Simulation summary

Crystal & Space group & System & Theory & Remark & Result \\
\hline
NbPtCu & P-6m2 & - & GGA-PBEsol & without LO-TO splitting & top zone-centre optical mode 251 1/cm \\
NbW4 & C2/m & (100) surface, 19.4 Å film & HSE & - & work function Φ 4.40 eV \\
D019 MoCo3 & P63/mmc & - & PBEsol+DMFT & - & largest persistent d-electron local moment in the paramagnet 0.245 μ_B; max. instantaneous d moment 1.765 μ_B \\
Al4Ni2Co(001) surface & C2/m, #12 & 12.4 Å film & SOGGA & doubtful: it includes the strain energy of another functional's geometry & surface energy per unit area 2.66 J/m^2 \\
Al4ZnAg3Ba2 & P-4m2, #115 & - & GGA-PBEsol & - & electronic density of states near the Fermi level (within about 0.4 eV) 0.630 states/eV per atom \\
Al2ZnNi2 & P4/mbm, #127 & - & SG4 & - & electronic density of states near the Fermi level (within about 0.4 eV) 0.256 states/eV per atom \\
GaAu2Mn(110) surface & Fm-3m, #225 & 4.5 Å film & optPBE-vdW & - & total magnetic moment per atom 1.10 μB/atom \\
Gd2Te3 & Pnma & (100) surface, 11.9 Å film & TASK & - & largest atomic spin magnetic moment 6.800 μ_B \\
Sr4SbP2 & I-42d & neutral P-on-Sb antisite, 28-atom cell & r²SCAN & - & mean outward relaxation of the nearest neighbours around the defect -0.125 angstrom; maximum host-atom displacement Δr_max 0.214 angstrom \\
Mo2Zn3O9 & P21/m, #11 & - & AM05 & - & calculated maximum gap around the Fermi energy 2.943 eV; calculated HOMO-LUMO energy gap ΔEHL 2.943 eV \\
PuI3 & Cmcm, #63 & - & BEEF-vdW & - & largest atomic spin magnetic moment 5.189 μ_B \\
hexagonal LaH3O3 & - & point defect v_La⁰, 28-atom cell, from the pure elements & LAK & doubtful: it includes the strain energy of another functional's geometry & formation energy 15.27 eV \\
PtCo5MoTa & Amm2, #38 & point defect Hf_Ta, 1 in 4 & r²SCAN & - & a-axis lattice constant 4.247 angstrom; lattice constant b 5.271 angstrom; c 8.923 angstrom; mean distance between the dopant and its 12 nearest neighbours 2.649 angstrom; change in average atomic volume 0.698 % \\
Zn2CuY3Mg3(10-10) surface & P-62m, #189 & 19.2 Å film & GGA-PBEsol & - & electronic density of states near the Fermi level (within about 0.2 eV) 1.037 states/eV per atom \\
Zr6B2CS3(100) surface & C2/m, #12 & 22.5 Å film & GGA-PBEsol & - & work function Φ 3.70 eV \\
ZnMn3La2Ge4 & P-4m2, #115 & point defect Ge_Mn⁰ (site 3 of 3), 30-atom cell & GGA-PBEsol & - & mean outward relaxation of the nearest neighbours around the defect 0.115 angstrom; maximum host-atom displacement Δr_max 0.124 angstrom \\
Co2Ni2Cu & - & (10-10) film, about 8 Å thick (on the ordered crystal's own axes) & GGA-PBEsol & - & work function Φ 4.54 eV \\
chalcopyrite-type CuPN2 & - & point defect In_P, 1 in 8 & HSE & doubtful: the cells may be in different spin or electronic states, so their differences needn't come from the stated change & calculated maximum gap around the Fermi energy 2.881 eV; calculated HOMO-LUMO energy gap ΔEHL 0.000 eV \\
In4Se5S3 & Cm, #8 & - & HSE06+D3(BJ) & doubtful & direction-averaged hole mass mh (harmonic mean) 0.499 m_0 \\
GaIn3La12 & P4/mmm, #123 & - & r²SCAN & - & electronic density of states near the Fermi level (within about 0.4 eV) 1.173 states/eV per atom \\
MoTa6C7 & C2/m, #12 & point defect v_Ta⁰ (site 1 of 3), 42-atom cell & r²SCAN & - & mean outward relaxation of the nearest neighbours around the defect 0.036 angstrom; maximum host-atom displacement Δr_max 0.154 angstrom \\
In3Cu8Ag & P3m1, #156 & point defect v_Cu⁰ (site 2 of 4), 36-atom cell, from the pure elements & r²SCAN & - & formation energy 0.59 eV \\
CoInAgCu2 & Cmcm & - & r²SCAN & - & total magnetic moment per atom 0.37 μB/atom \\
InNb3 & Pm-3n, #223 & - & GGA-PBEsol & - & electronic density of states near the Fermi level (within about 0.4 eV) 1.329 states/eV per atom \\
Ni2Ta3(110) surface & I4/mmm, #139 & 4.5 Å film & HSEsol & doubtful: it includes the strain energy of another functional's geometry & surface energy per unit area 2.70 J/m^2 \\
In2NbTa5 & I4/mmm, #139 & - & r²SCAN & - & bulk modulus B 165 GPa \\
Ir3Te8 & R-3 & Se substituting for Te (4-fold site), 1 in 32 & vdW-DF2 & doubtful: it includes the strain energy of another functional's geometry & energy of substitution 0.10 eV \\
Al2PdLaGe & C2, #5 & - & r²SCAN & - & mean atomic volume 19.7 Å^3/atom \\
Ru4MoHf5(101) surface & P4/mmm, #123 & 6.3 Å film & r2SCAN+SOC & - & electronic density of states near the Fermi level (within about 0.2 eV) 0.622 states/eV per atom \\
MgLiCl2Br & P21/m, #11 & point defect v_Li⁰, 30-atom cell & DD-r2SCANH & doubtful: the run may have ended in a false, metastable or unconverged electronic or spin state & calculated maximum gap around the Fermi energy 6.355 eV; calculated HOMO-LUMO energy gap ΔEHL 0.000 eV; largest atomic spin magnetic moment 0.251 μ_B \\
Y2Cu2GeSn(11-20) surface & P3m1, #156 & 8.7 Å film & HSE & doubtful: it includes the strain energy of another functional's geometry & surface energy per unit area 1.39 J/m^2 \\
Au8Cs2Rb2As3P & C222, #21 & - & r²SCAN & - & lowest photon energy hν with α ≥ 10 μm⁻¹ 1.578 eV; spectral reflectance at 589 nm 41.44 %; optical constant k at λ = 589 nm 2.120; refractive index n (λ = 193 nm) 1.472; optical constant k at λ = 193 nm 1.113 \\